| formula | symmetry | functional | calculated largest energy gap near the Fermi level [eV] | calculated energy of the lowest unoccupied state relative to the highest occupied state [eV] |
|---|---|---|---|---|
| monoclinic TiZr2HfO8 | C2/m, #12 | HSE06 | 4.155 | 4.155 |